Calculated properties

Crystal; Symmetry; Case; Functional; Remark; Result
InAl3O6; R3; -; PBEsol; -; formation energy -2.70 eV per atom
AlInN₂; R3m; +1.6% uniaxial strain along [0001]; PBE+D3; -; volume 13.3 Å³ per atom
MgSe₂Zn; Cmmm; -; PBE+D3; "doubtful; without LO-TO splitting"; highest zone-center phonon frequency 482 cm⁻¹
3R-MoSSe; R3m; -1% biaxial strain in the (0001) plane; PBE+D3(BJ); -; lowest optical phonon at the zone centre (negative if imaginary) 207.3 cm⁻¹
AuF₄Na; I4/mcm; -; PBEsol; doubtful: it includes the strain energy of another functional's geometry; formation energy -1.68 eV per atom
LaEuAl8; Cmmm; -; PET-OMat-S (machine-learned potential); -; "shear modulus (Hill average) 26.78 GPa; Young's modulus (Hill average) 70.46 GPa"
AlB₃In₂P₆; P-6; -; PET-OMat-S (machine-learned potential); doubtful: it includes the strain energy of another functional's geometry; formation energy 0.23 eV per atom
MgO₄Zn₃; Pm; -0.75% biaxial strain in the (010) plane; PBEsol; -; volume 11.8 Å³ per atom